With r2SCAN meta-GGA, we obtain for Mg2NiAu8 (Immm) an electrons per atom (filled shells, Ni 3d) of 8.9, a band centre from the Fermi level (filled shells, Ni 3d) of -1.06 eV, an electrons per atom (filled shells, Au 5d) of 9.8 and a band centre from the Fermi level (filled shells, Au 5d) of -4.50 eV.

With r2SCAN meta-GGA, we obtain for monoclinic ordered Au3In0.5Al1.5 (P2_1/m) an electrons per atom (filled shells, Au 5d) of 9.6, a band centre from the Fermi level (filled shells, Au 5d) of -5.23 eV, an electrons per atom (filled shells, In 5s) of 1.3, a band centre from the Fermi level (filled shells, In 5s) of -5.57 eV, an electrons per atom (filled shells, In 5p) of 2.1 and a band centre from the Fermi level (filled shells, In 5p) of -4.08 eV.

With r2SCAN meta-GGA, we obtain for rhombohedral Ni3V2Si (R-3m) an electrons per atom (filled shells, V 3d) of 3.9, a band centre from the Fermi level (filled shells, V 3d) of -1.74 eV, an electrons per atom (filled shells, Ni 3d) of 8.8, a band centre from the Fermi level (filled shells, Ni 3d) of -2.56 eV, an electrons per atom (filled shells, Si 3p) of 3.2 and a band centre from the Fermi level (filled shells, Si 3p) of -4.65 eV.

With r2SCAN+rVV10, we obtain for monoclinic PaGa2NaI8 (P2/m) an electrons per atom (filled shells, Ga 4s) of 1.9, a band centre from the valence band top (filled shells, Ga 4s) of -3.67 eV, an electrons per atom (filled shells, Ga 4p) of 1.2, an electrons per atom (filled shells, Pa 6d) of 2.8, an electrons per atom (filled shells, Pa 5f) of 1.7 and a band centre from the valence band top (filled shells, Pa 5f) of -1.93 eV.

With r2SCAN meta-GGA, we obtain for monoclinic InMg11La (C2/m) an electrons per atom (filled shells, In 5p) of 3.7 and a band centre from the Fermi level (filled shells, In 5p) of -2.60 eV.

With r2SCAN+rVV10, we obtain for KAmBr3 (Cmcm) an electrons per atom (filled shells, K 3p) of 6.0, a band centre from the valence band top (filled shells, K 3p) of -15.34 eV, an electrons per atom (filled shells, Am 6d) of 1.3, an electrons per atom (filled shells, Am 5f) of 7.0, a band centre from the valence band top (filled shells, Am 5f) of -0.24 eV and an electrons per atom (filled shells, Br 4p) of 5.4.

Calculations on orthorhombic WV12Si3 (Pmmm) with r2SCAN meta-GGA yield an electrons per atom (filled shells, V 3d) of 4.0, a band centre from the Fermi level (filled shells, V 3d) of -1.59 eV, an electrons per atom (filled shells, W 5d) of 5.1, a band centre from the Fermi level (filled shells, W 5d) of -2.44 eV, an electrons per atom (filled shells, Si 3p) of 3.2 and a band centre from the Fermi level (filled shells, Si 3p) of -3.58 eV.

With r2SCAN meta-GGA, we obtain for hexagonal SnAlEu (P6_3/mmc) an electrons per atom (filled shells, Eu 5d) of 1.7, a band centre from the Fermi level (filled shells, Eu 5d) of -2.94 eV, an electrons per atom (filled shells, Eu 4f) of 6.9, a band centre from the Fermi level (filled shells, Eu 4f) of -0.44 eV, an electrons per atom (filled shells, Al 3p) of 1.9 and a band centre from the Fermi level (filled shells, Al 3p) of -3.30 eV.

Calculations on tetragonal Ir3Ru (I4/mmm) with r2SCAN meta-GGA yield an electrons per atom (filled shells, Ru 4d) of 7.2, a band centre from the Fermi level (filled shells, Ru 4d) of -3.29 eV, an electrons per atom (filled shells, Ir 5d) of 7.8 and a band centre from the Fermi level (filled shells, Ir 5d) of -3.97 eV.

With r2SCAN+U, we obtain for triclinic V5Sn3Li4O16 (P1) an electrons per atom (filled shells, O 2p) of 5.1 and a band centre from the valence band top (filled shells, O 2p) of -4.01 eV.

With r2SCAN+rVV10, we obtain for CsRb2BP2 (C2/c) an electrons per atom (filled shells, Cs 5p) of 5.9, a band centre from the valence band top (filled shells, Cs 5p) of -9.02 eV, an electrons per atom (filled shells, Rb 4p) of 6.0, a band centre from the valence band top (filled shells, Rb 4p) of -11.67 eV, an electrons per atom (filled shells, B 2p) of 2.6 and an electrons per atom (filled shells, P 3p) of 4.2.

Calculations on cubic Ti3MnSr4O12 (Im-3m) with r2SCAN+U yield an electrons per atom (filled shells, Mn 3d) of 4.8, a band centre from the valence band top (filled shells, Mn 3d) of -4.10 eV, an electrons per atom (filled shells, Ti 3d) of 1.9, a band centre from the valence band top (filled shells, Ti 3d) of -3.45 eV, an electrons per atom (filled shells, O 2p) of 5.1 and a band centre from the valence band top (filled shells, O 2p) of -2.35 eV.

With r2SCAN meta-GGA, we obtain for monoclinic YPb2SbO6 (C2/m) an electrons per atom (filled shells, Sb 5s) of 0.7, a band centre from the valence band top (filled shells, Sb 5s) of -7.85 eV, an electrons per atom (filled shells, Sb 5p) of 1.0, a band centre from the valence band top (filled shells, Sb 5p) of -4.59 eV, an electrons per atom (filled shells, O 2p) of 5.0 and a band centre from the valence band top (filled shells, O 2p) of -2.27 eV.

Calculations on La2MoMnSi2C (Cm) with r2SCAN meta-GGA yield an electrons per atom (filled shells, La 5d) of 2.1, an electrons per atom (filled shells, La 4f) of 0.2, a band centre from the Fermi level (filled shells, La 4f) of -1.91 eV, an electrons per atom (filled shells, Mo 4d) of 5.3, a band centre from the Fermi level (filled shells, Mo 4d) of -2.58 eV and an electrons per atom (filled shells, Mn 3d) of 5.6.

Calculations on cubic Mo13Nb3 (Pm-3m) with r2SCAN meta-GGA yield an electrons per atom (filled shells, Nb 4d) of 4.2, a band centre from the Fermi level (filled shells, Nb 4d) of -2.54 eV, an electrons per atom (filled shells, Mo 4d) of 5.2 and a band centre from the Fermi level (filled shells, Mo 4d) of -2.65 eV.

With r2SCAN meta-GGA, we obtain for tetragonal TiGeSb (P4/nmm) an electrons per atom (filled shells, Sb 5s) of 1.7, a band centre from the Fermi level (filled shells, Sb 5s) of -9.26 eV, an electrons per atom (filled shells, Sb 5p) of 3.4 and a band centre from the Fermi level (filled shells, Sb 5p) of -2.96 eV.

Calculations on tetragonal InZn4Ca2Ge3 (P-4m2) with r2SCAN meta-GGA yield an electrons per atom (filled shells, Ge 4s) of 1.7, a band centre from the Fermi level (filled shells, Ge 4s) of -8.90 eV, an electrons per atom (filled shells, Ge 4p) of 4.0 and a band centre from the Fermi level (filled shells, Ge 4p) of -3.13 eV.

With r2SCAN+rVV10, we obtain for orthorhombic Y3SbP (Pnma) an electrons per atom (filled shells, P 3p) of 3.8 and a band centre from the Fermi level (filled shells, P 3p) of -3.29 eV.

With r2SCAN meta-GGA, we obtain for MnNi15Sb4 (P4/mmm) an electrons per atom (filled shells, Mn 3d) of 5.6, a band centre from the Fermi level (filled shells, Mn 3d) of -2.81 eV, an electrons per atom (filled shells, Ni 3d) of 8.9, a band centre from the Fermi level (filled shells, Ni 3d) of -2.11 eV, an electrons per atom (filled shells, Sb 5s) of 1.6 and a band centre from the Fermi level (filled shells, Sb 5s) of -11.11 eV.

With r2SCAN meta-GGA, we obtain for orthorhombic SnZn5Ti6 (Cmmm) an electrons per atom (filled shells, Ti 3d) of 3.1, a band centre from the Fermi level (filled shells, Ti 3d) of -1.63 eV, an electrons per atom (filled shells, Zn 3d) of 9.9, a band centre from the Fermi level (filled shells, Zn 3d) of -7.35 eV, an electrons per atom (filled shells, Sn 5s) of 1.5 and a band centre from the Fermi level (filled shells, Sn 5s) of -8.36 eV.

Calculations on hexagonal InNiNd (P-62m) with r2SCAN meta-GGA yield an electrons per atom (filled shells, Nd 5d) of 2.3, a band centre from the Fermi level (filled shells, Nd 5d) of -2.02 eV, an electrons per atom (filled shells, Ni 3d) of 8.9, a band centre from the Fermi level (filled shells, Ni 3d) of -1.59 eV, an electrons per atom (filled shells, In 5s) of 1.2 and a band centre from the Fermi level (filled shells, In 5s) of -5.74 eV.

Calculations on monoclinic C10H12MnN2O6 (C2/c) with r2SCAN+rVV10 yield an electrons per atom (filled shells, N 2p) of 3.7, a band centre from the valence band top (filled shells, N 2p) of -6.56 eV, an electrons per atom (filled shells, H 1s) of 0.7, a band centre from the valence band top (filled shells, H 1s) of -6.67 eV, an electrons per atom (filled shells, Mn 3d) of 5.2 and a band centre from the valence band top (filled shells, Mn 3d) of -1.44 eV.

Calculations on hexagonal GaPtNiSc (P-6m2) with r2SCAN meta-GGA yield an electrons per atom (filled shells, Sc 3d) of 1.8, a band centre from the Fermi level (filled shells, Sc 3d) of -2.35 eV, an electrons per atom (filled shells, Ni 3d) of 8.9, a band centre from the Fermi level (filled shells, Ni 3d) of -1.68 eV, an electrons per atom (filled shells, Pt 5d) of 9.0 and a band centre from the Fermi level (filled shells, Pt 5d) of -3.78 eV.

Calculations on rhombohedral PtRh2La6N (R3) with r2SCAN meta-GGA yield an electrons per atom (filled shells, La 5d) of 1.9, a band centre from the Fermi level (filled shells, La 5d) of -2.13 eV, an electrons per atom (filled shells, La 4f) of 0.2, a band centre from the Fermi level (filled shells, La 4f) of -2.23 eV, an electrons per atom (filled shells, Rh 4d) of 8.3 and a band centre from the Fermi level (filled shells, Rh 4d) of -2.74 eV.